Computed values

a vacuum-separated ZrO₂ (001) slab containing 6 cation layers and constructed from the monoclinic structure (space group P21/c) (2x1 cell, bare film, Si-doped at 1 Zr sites, cell area 54 Å², dopants at the surface cation sites) was studied in one-shot HSE06 on r2SCAN+rVV10 orbitals and geometries (remark: not checked against measurements), where its ΔE_sol (reactant α-cristobalite, product m-ZrO₂) equals -0.639 eV per Si.
The reaction La-O + H2 → La-H + H-O of one molecule with one La-O bond in amorphous LaAlO3 (at one 2.4 Å bond picked for a low transition state, with the attacked La bonded to 7 O, and the leaving O to 1 Al and 2 La at angles of 102° and 125° to the bond, with the molecule beside it, before it reacts) was studied in r2SCAN+rVV10 (remark: a learned potential made the glass), where its Bader atomic charge Q of the attacked lanthanum centre equals 2.19 e, its Bader charge q(O) of the leaving atom equals -1.49 e, its Bader charge of the molecule-derived attacking H equals -0.12 e and its transferred-H Bader charge equals 0.08 e.
Al(In)-Mg(In) in bixbyite In₂O₃ (charge 0, spin 1/2, on the In site with 6 O at a mean 2.18 Å and the In site with 6 O at a mean 2.19 Å, about C1 symmetry, nucleus: In with 6 O at 2.12 to 2.26 Å, 2.26 Å from the atom with the most spin) was studied in HSE06 (remark: a lower, rearranged state exists; the isotropic part lacks core polarization), where its isotropic hyperfine coupling constant a_iso for ¹¹⁵In equals -104 MHz and its axial component of the ¹¹⁵In hyperfine tensor, (A∥ − a_iso)/2 equals -2.67 MHz.
Al on Si's site next to F on C's site in 4H-SiC (space group P63mc) (4H polytype, charge 0, on the C site with 4 Si at 1.89 Å and the Si site with 4 C at 1.89 to 1.90 Å, atom: F with 1 Si at 1.70 Å and 1 Al at 1.85 Å, part of the defect) was studied in r2SCAN, where its QTAIM atomic charge of F in the ground state equals -0.98 e.
A substitutional potassium impurity at the zinc site in zincblende zinc telluride (each chemical potential set to the energy per atom of the pure element) was studied in HSE06 (remark: not checked against measurements), where its defect formation energy with EF halfway between the VBM and CBM equals 1.14 eV, its most stable charge state with the Fermi level at midgap equals -1 e, its charge-state 0 formation energy (EF at the VB maximum) equals 1.85 eV and its charge-state -1 formation energy (EF at the VB maximum) equals 2.30 eV.
monolayer PtSe2 on a polar monolayer of CuBiP2Se6 (√3×√3 on 1×1 cells, rotated by 30°, the polar layer strained to fit, the polar layer's dipole towards PtSe2, which lies on its side with the Cu) was studied in HSE06 on r2SCAN+rVV10 geometries (remark: not checked against measurements), where its CBM of PtSe₂ relative to the CBM of the polar layer equals -0.712 eV and its vacuum-aligned CBM of PtSe₂ (vacuum reference below the polar layer) equals -4.341 eV.
An O atom (bonded to 3 In; to 4 In without the defect; 1.62 Å from the defect) at interstitial H (charge +1; as a hydroxyl; nearest metals Zn at 2.4 Å, In at 2.6 Å, In at 2.7 Å, In at 2.8 Å and Zn at 2.8 Å) in amorphous In-Zn oxide (In:Zn = 5:1) was studied in HSE06 on r2SCAN geometries (remark: such values missed their lab check; a learned potential made the glass), where its ¹⁷O QCC (C_Q) equals 4.12 MHz.
The band of the symmetric N-H stretch of NH2 bonded to two Mo (one mode per cell) at the reacting site before the step NH2* → NH* + H* (earlier: NH2 is adsorbed alone) on bare Mo(110) (1.1 nm² cell) was studied in PBEsol (remark: such values missed their lab check in r2SCAN+rVV10), where its harmonic frequency ω equals 3323 cm-1.
The reaction NH2(surface) + 1/2 Br2(g) → Br(surface) + 1/2 N2(g) + H2(g) on β-Si3N4(10-10) with 4.5 NH2 and 4.5 NH per nm², after replacing 0.8 NH2 per nm² by Br (1.32 nm² cell) was studied in rev-vdW-DF2//r2SCAN+rVV10 (remark: not checked against measurements), where its mean energy change of the reaction on going from zero to this coverage equals 0.19 eV.
Within G0W0@ωB97X-D3(BJ)//ωB97X-D3(BJ), gaseous AlH(SH) (name: hydrido(sulfanyl)aluminium) (remark: not checked against measurements) is found to have a binding energy of occupied level 1, counted from the highest, with levels of like energy grouped of 8.2 eV, a binding energy of occupied level 2, counted from the highest, with levels of like energy grouped of 10.2 eV, a binding energy of occupied level 3, counted from the highest, with levels of like energy grouped of 11.1 eV, a binding energy of occupied level 4, counted from the highest, with levels of like energy grouped of 11.6 eV, a binding energy of occupied level 5, counted from the highest, with levels of like energy grouped of 12.9 eV and a binding energy of occupied level 6, counted from the highest, with levels of like energy grouped of 13.4 eV.
Taᵢ in Ge₄SeS₃ (space group P-1) (alloy with ordered site occupancies) was studied in r2SCAN+rVV10 with HSE06 band edges (remark: a lower state may be missing; spin-orbit coupling matters here, and is left out; less sure for a partly filled d or f shell; a charge may not be stable; an unsure finite-size correction), where its (5+/4+) CTL above the VBM equals 0.06 eV and its (5+/4+) CTL below the CBM equals 1.55 eV.
the gas-phase dissociative electron attachment e⁻ + ScCl3(py) → ScCl3⁻ + pyridine (py: pyridine) was studied in ωB97M-V//ωB97X-D3(BJ) (remark: not checked against measurements), where its thermodynamic threshold energy at 0 K equals -0.21 eV.
the gas-phase dissociation CoCp(chd)⁻ → Co(chd)⁻ + Cp (chd: 1,3-cyclohexadiene) was studied in ωB97M-V//ωB97X-D3(BJ) (remark: not checked against measurements; the double hybrid and the other functionals disagree; spin-contaminated; a ground state's spin is unsure), where its reaction energy for dissociation at 0 K equals 3.81 eV.
Within PBE0-D3(BJ)/SMD//B3LYP-D4, hydrolysis of the Si–Si bond in the SiGe cluster model Si(OH)₃-Si(SiH₃)₂GeH₃ in aqueous solution (neat H₂O, associative path, 3 added explicit H₂O) (remark: this method missed its lab check; the change with temperature is unreliable) is found to have a log10(k_Eyring/s⁻¹) per bond at 80 °C in pure water of 1.1 and a log10(k_Eyring/s⁻¹) per bond at 160 °C in pure water of 1.9.
I_Se at the (0001) I2 stacking fault in CdSe (space group P6₃mc) (net charge +1 e) was studied in r2SCAN (VASP) (remark: not checked against measurements; uncertain by about 0.01 eV from the potential step across the fault), where its dopant segregation energy at the site closest to the fault plane, taken from the side of the polar fault with the lower dopant energy, negative values meaning segregation is favored equals 0.016 eV and its dopant segregation energy at the most favorable site near the fault, taken from the side of the polar fault with the lower dopant energy, negative values meaning segregation is favored equals 0.003 eV.
Within ωB97M-V//ωB97X-D3(BJ), the gas-phase dissociative electron attachment e⁻ + ScCp2Br → ScCp2 + Br⁻ (remark: not checked against measurements) is found to have a thermodynamic threshold energy at 0 K of 1.03 eV.
Within ωB97M-V/SMD//B3LYP-D4, the reaction of Si(OH)₂(OSiH₃)(CH₂NH₂) with H₂O in water to give Si(OH)₃(CH₂NH₂) and SiH₃(OH) (solutes in molecular (undissociated) form, 1 M in pure water, implicit solvation only) (remark: checked against only a few measurements) is found to have a Gibbs free energy of reaction at 25 °C of 6.6 kJ/mol and a ΔrE (electronic) of 21.1 kJ/mol.
one additional Mo atom in a low-density amorphous SiO₂ network (q = 0, average of the lowest-energy sites of the cells) was studied in r2SCAN+rVV10 on r2SCAN geometries (remark: not checked against measurements; the glass is a bond-switching model), where its dissolution energy relative to bulk Mo equals 4.73 eV and its E_sol vs. isolated Mo atom equals -1.26 eV.
Within PBEsol, Zn migration by the interstitial mechanism in anatase TiO2 (space group I41/amd) (path: the lowest for long-range travel, charge +2) (remark: not checked against measurements) is found to have a ΔP_min, lowest principal value of the transition-state elastic dipole tensor less the orientational average of the ground-state one (P > 0 for expansion) of -6.3 eV, an intermediate principal value of the saddle-point elastic dipole tensor relative to the orientation-averaged ground state (positive = expansive) of 3.8 eV and a largest principal value of the saddle-point elastic dipole tensor relative to the orientationally averaged ground-state dipole tensor (positive for lattice expansion) of 6.3 eV.
Be substituting for Ga at a c-type threading screw dislocation (TSD) in GaN (space group P6₃mc) (b = [0001], line direction [0001], lowest-energy core found, one defect every 10.4 Å along the line) was studied in r2SCAN, where its nearest-neighbour distance of Be in the bulk, charge state -1 equals 1.83 Å and its q_Löwdin(Be), bulk, defect charge -1 equals 1.56 e.
Within HSE06, In(Zr) in monoclinic ZrO₂ (charge 0, spin 1/2, about C1 symmetry, nucleus: Zr with 7 O at 2.06 to 2.28 Å, 2.13 Å from the atom with the most spin) (remark: a lower, rearranged state exists; the isotropic part is numerically unsure by about 3 MHz; the isotropic part lacks core polarization) is found to have an a_iso(⁹¹Zr) of 10.0 MHz.
B(Si)-N(O) in sinoite (Si₂N₂O) (charge -1, spin 1/2, about C1 symmetry, nucleus: B with 4 N at 1.51 to 1.60 Å, part of the defect, 1.51 Å from the atom with the most spin) was studied in r2SCAN on HSE06 geometries (remark: in a test radical the isotropic part was over 25% off the all-electron value), where its isotropic ¹¹B hyperfine coupling constant equals -26.9 MHz and its dipolar hyperfine coupling T of ¹¹B (A∥ = a_iso + 2T) equals 2.75 MHz.
a single Sn adatom on the Rh(111) surface was studied in PBEsol (remark: the same calculation in r2SCAN+rVV10 missed its lab check on barriers), where its ΔE_hop, easy direction equals 0.124 eV.
The band of the Si-Cl stretch of Cl bonded to Si (one mode per cell) at the reacting site before the step Cl* + H* → HCl(g) (at neighbouring atoms of two dimers in one row (Si-Cl and Sn-H)) on otherwise clean Si(001)-2×1 (2.4 nm² cell) was studied in PBEsol, where its harmonic frequency ω equals 524 cm-1.
Within harmonic transition-state theory on rev-vdW-DF2, the reaction Ni(CH2CHCH2)(Cp)* → Ni(CH2CHCH2)* + (Cp)* on Ni/Si-terminated NiSi(111) precovered with 3.5 CH3 per nm² (slab cell with a surface area of 1.16 nm²) (remark: this method missed its lab check on clean surfaces' barriers; the barrier may be far too high, as the path may not begin at the reactant's lowest pose; the layer rearranges into a higher form than its reference, and a lower one may exist; may be too fast, as any rise to the separated fragments isn't counted) is found to have a decadic logarithm of the reactive sticking coefficient at 300 °C in the absence of blocking by the layer of -2.3.
Within r2SCAN+rVV10, a neutral S atom on Si's site in 2×1-reconstructed, hydrogen-passivated silicon (001) surface under −3.0% epitaxial strain (A_cell = 2.22 nm²) (remark: this method missed its lab check; a carrier lies partly on the slab's underside; includes a rearrangement of the surface; the dopant has lost some of that site's bonds) is found to have a segregation energy from the ninth atomic layer to the fourth atomic layer (between the dimer rows), negative if favorable of -0.09 eV.
The reaction O-Si(NCO)3* + H2O → O-Si(NCO)2(OH)* + HNCO (co-reactant's ligand exchange; following O-H* + Si(NCO)4 → O-Si(NCO)3* + HNCO; the grafted Si is bonded to one O of the surface) on a-SiO₂ (4.1 OH/nm²) (A_cell = 1.45 nm²) was studied in r2SCAN+rVV10 (remark: one patch of a glass that a learned potential made), where its vacuum-referenced highest occupied level of the unreacted slab equals -8.15 eV, its vacuum-aligned lowest empty level of the slab before the surface reaction equals -2.04 eV and its change in outward dipole moment per cell from the initial surface to the transition state equals -0.17 e Å.
Ti-doped rutile GeO₂ (P42/mnm) with 6.25% of the Ge sites substituted (2.2×10²¹ cm⁻³) (neutral dopants in a periodic supercell, undoped r2SCAN lattice parameters, without SOC) was studied in r2SCAN (remark: not checked against measurements), where its doped-to-undoped conduction band velocity ratio at the filling level for one electron per dopant, corrected for supercell band folding equals 1, its spectral weight retained by the unfolded CB at the energy that one electron per dopant would fill it to equals 90 %, its relative Ti weight in conduction-band states at the one-electron-per-dopant filling level equals 2.2 % and its contribution of the replaced host atom to the conduction band before doping, at the Fermi level for one electron per dopant equals 3.3 %.
An F atom (in F5W; bonded to W; F-W 1.88 Å) of the adsorbed product of the step S-H* + WF6 → S-WF5* + HF on sphalerite-type ZnS(110) with one H₂S for each top-layer Zn, one third of them dissociated into SH and H (coverage = 0.82/nm2) was studied in r2SCAN ΔSCF on r2SCAN+rVV10 geometries (remark: not checked against measurements; the surface is metastable, as it has a lower form; the product may have lower forms), where its initial-state term of ΔEB(F 1s) relative to F attached to W in WF₆ gas equals -2.29 eV.
Within r2SCAN+rVV10, perovskite-phase BaTiO₃ with Ca occupying 1 of the Ba sites and Hf occupying 1 of the Ti sites in 8 formula units (single SQS, zero stress, space group R3m, pseudocubic axes a ≤ b ≤ c) (remark: this method missed its lab check; the cell is polar, so this may be a frozen ferroelectric's response) is found to have a soft-mode frequency ωs in the a direction of 75 cm-1, a soft-mode frequency along the b axis of 75 cm-1, a soft-mode frequency ωs in the c direction of 75 cm-1, a soft-mode fraction of the ionic dielectric constant along a of 0.23, a soft-mode fraction of the ionic dielectric tensor component ε_ion,bb of 0.23 and a proportion of the ionic dielectric response along c arising from the soft phonon of 0.23.
the reaction TiCl4* → TiCl3* + Cl* on Al-terminated γ-TiAl(110) precovered with 8.8 Cl per nm² (1.37 nm² cell) was studied in harmonic transition-state theory on optB88-vdW//rev-vdW-DF2 (remark: the same calculation in rev-vdW-DF2 missed its lab check on clean surfaces' barriers; the surface itself rearranges; the layer has a lower arrangement that the search missed; the layer rearranges into a higher form than its reference, and a lower one may exist; the search may have missed a lower arrangement of the layer; may include a further rebuilding of the surface; the layer is metastable; only an estimate, as no saddle converged; may be too fast, as any rise to the separated fragments isn't counted), where its log10(kf/s⁻¹) at 200 °C equals -19.9, its log10(kf/s⁻¹) at 300 °C equals -14.5 and its log10(kf/s⁻¹) at 400 °C equals -10.7.
Sn(Ga)-V(Ga) in beta-Ga₂O₃ (space group C2/m) (charge -1, spin 1/2, on the Ga site with 4 O at a mean 1.84 Å and the Ga site with 4 O at a mean 1.84 Å, about Cs symmetry, nucleus: Ga with 4 O at 1.83 to 1.86 Å, 4.28 Å from the atom with the most spin) was studied in DD-PBE0 on HSE06 geometries (remark: this charge is never the stable one; the isotropic part lacks core polarization), where its Fermi contact term for ⁶⁹Ga equals -4.26 MHz and its ⁶⁹Ga anisotropic hyperfine parameter b (A∥ = a + 2b) equals 0.29 MHz.